{"formula": "As dangling bond (backed by one As, one Ga and one In) with added SH near the interface of Al2O3 on As-terminated In0.5Ga0.5As(001)", "case": "0.9 Å into the In0.5Ga0.5As from interface 1, the upper As-terminated (001) face of In0.5Ga0.5As against Al2O3", "xc": "HISS", "remark": "one site in one model; one charge is only metastable; a lower structure may be missing; the passivant also bonds to other atoms; the passivant doesn't stay bonded at the defect; the defect moves or rebonds away from this site; the same calculation in HSE06 missed its lab check", "ε(0/-1) − E_VBM, In0.5Ga0.5As [eV]": 1.00, "ε(0/-2) − E_VBM, In0.5Ga0.5As [eV]": 0.87}